{"compound": "MnCo2Pd", "space_group": "P4mm", "system": "at 6 GPa", "method": "AM05", "density of states N(E) averaged over approximately EF ± 0.2 eV [states/eV per atom]": 0.878, "average vF [10⁵ m/s]": 2.748, "spin polarisation of the electronic states near the Fermi level [%]": -22.09, "highest spin magnetic moment among all atomic sites [Bohr magnetons]": 3.320}
{"compound": "Mn1 Mo2 Pt4 V1", "space_group": "Cmmm", "system": "constrained to the Ta2MnVPt4 lattice", "method": "r2SCAN", "remark": "doubtful", "density of states N(E) averaged over approximately EF ± 0.2 eV [states/eV per atom]": 0.633, "spin polarisation of the electronic states near the Fermi level [%]": -7.14, "highest spin magnetic moment among all atomic sites [Bohr magnetons]": 3.795}
{"compound": "Heusler MnCo2Sb", "space_group": "Fm-3m", "method": "PBEsol+SOC", "density of states N(E) averaged over approximately EF ± 0.2 eV [states/eV per atom]": 0.596, "highest spin magnetic moment among all atomic sites [Bohr magnetons]": 3.434, "magnitude of the largest atomic orbital magnetic moment [Bohr magnetons]": 0.049}
{"compound": "Al1 W5", "space_group": "P4/mmm", "method": "r2SCAN", "density of states N(E) averaged over approximately EF ± 0.2 eV [states/eV per atom]": 0.925}
{"compound": "C1 Ge9", "space_group": "R3m", "system": "[0001] axis strained uniaxially by +1.6%", "method": "LDA", "density of states N(E) averaged over approximately EF ± 0.2 eV [states/eV per atom]": 0.081}
{"compound": "Mo1 N1 Nb1", "space_group": "P4/nmm", "method": "vdW-DF3-opt2", "density of states N(E) averaged over approximately EF ± 0.2 eV [states/eV per atom]": 0.306}
{"compound": "Hf3 Mg1 N4", "space_group": "Pm-3m", "system": "[001], [110] shear strain component = +1.2%", "method": "PBEsol", "density of states N(E) averaged over approximately EF ± 0.2 eV [states/eV per atom]": 0.150, "E_strain [meV atom⁻¹]": 0.836, "τ [GPa]": 2.025}
{"compound": "delta1-MoN", "method": "LDA", "density of states N(E) averaged over approximately EF ± 0.2 eV [states/eV per atom]": 0.521, "average vF [10⁵ m/s]": 6.514}
{"compound": "N4 Nb1 Ta2 V1", "space_group": "Pmm2", "method": "TM", "density of states N(E) averaged over approximately EF ± 0.2 eV [states/eV per atom]": 0.066}
{"compound": "Al5GaSn", "space_group": "P4/mmm", "system": "on the lattice of Mg5GaSn", "method": "r2SCAN+SOC", "density of states N(E) averaged over approximately EF ± 0.2 eV [states/eV per atom]": 0.436}
{"compound": "NbSi", "space_group": "P213", "method": "WC", "density of states N(E) averaged over approximately EF ± 0.2 eV [states/eV per atom]": 0.526}
{"compound": "Cu2In", "space_group": "R3m", "system": "on the lattice of Ag2In", "method": "BEEF-vdW", "density of states N(E) averaged over approximately EF ± 0.2 eV [states/eV per atom]": 0.401, "ħω_p (directional average) [eV]": 7.813, "bare in-plane plasma frequency ωp,ab [eV]": 8.140, "Drude ħω_p (c-axis component) [eV]": 7.113, "orientationally averaged ρλ figure of merit [10⁻¹⁶ Ω m²]": 9.346, "bulk resistivity × MFP, basal plane [10⁻¹⁶ Ω m²]": 8.536}
{"compound": "MAX-phase Zr2InN", "system": "+1.5% biaxial strain parallel to (0001)", "method": "r2SCAN+SOC", "density of states N(E) averaged over approximately EF ± 0.2 eV [states/eV per atom]": 0.423, "E_strain [meV atom⁻¹]": 5.960, "mean in-plane normal stress in the tension-positive convention [GPa]": 3.577}
{"compound": "Fe1 V2", "space_group": "P-3m1", "system": "under 7.5 GPa pressure", "method": "HSE06", "density of states N(E) averaged over approximately EF ± 0.2 eV [states/eV per atom]": 0.253}
{"compound": "Ta2CrMn2Fe", "space_group": "C2/m", "method": "LDA", "density of states N(E) averaged over approximately EF ± 0.2 eV [states/eV per atom]": 1.434, "spin polarisation of the electronic states near the Fermi level [%]": -10.68, "highest spin magnetic moment among all atomic sites [Bohr magnetons]": 1.096}
{"compound": "Al2 Hf1 Ta1", "space_group": "Cmmm", "system": "constrained to the TiTaAl2 lattice", "method": "r2SCAN", "density of states N(E) averaged over approximately EF ± 0.2 eV [states/eV per atom]": 0.476, "average vF [10⁵ m/s]": 5.809, "ħω_p (directional average) [eV]": 5.998, "orientationally averaged ρλ figure of merit [10⁻¹⁶ Ω m²]": 9.791}